Calculated properties

crystal; space group; method; volume [A^3/atom]
orthorhombic Au5Mg6Sn; Immm, #71; r2SCAN; 18.3
orthorhombic Cu3Ni4Sn; Pmma, #51; r2SCAN; 11.9